{"compound": "β-Si₃N₄(0001) termination carrying 6.0 NH₂ + 6.0 NH per nm²", "system": "surface N atom (bonded to 2 H and Si, and to Hf of the adsorbate; donating an H bond to N; level with the adsorbate-free surface's top heavy atom) beside intact adsorbed Hf(OEt)4, θ = 0.67 nm⁻²", "method": "r2SCAN+rVV10", "length of the N–H bond [Å]": 1.02, "length of the N–Si bond [Å]": 1.77, "interatomic distance of the N-Hf bond (substrate to adsorbate) [Å]": 2.35, "H···N distance of the donated hydrogen bond [Å]": 2.05}